First-principles data

- K5LiO2Po (P4/mmm): LMBJ calculated energy gap 3.36 eV
- TiSiCSn (R3m): TM E_f 0.50 eV per atom
- ordered Mg0.4Hg0.4Zn0.2S (I-4m2): DFT (PBEsol) effective mass of electrons 0.14 mₑ
- CrB-type yttrium monosilicide (Cmcm), +1.6% axial strain in the [100] direction: r2SCAN meta-GGA (remark: without LO-TO splitting) highest Γ-point phonon frequency 340 cm-1
- Ga4LaBa (P6/mmm): DFT (PBEsol) cell volume per atom 25.4 Å^3/atom
- hexagonal zinc telluride (P63mc), +1% isotropic strain within the (11-20) plane: PBEsol+D3(BJ) strain energy per atom 1.512 meV per atom, average in-plane stress (tensile positive) 0.870 GPa
- 4H-SnS2 (P63mc), at 6 GPa: PET-OMAD-S+D3(BJ) (machine-learned potential) cell volume per atom 19.1 Å^3/atom
- Ti2S3Se (P-3m1): r²SCAN+D3(BJ) calculated energy gap 0.00 eV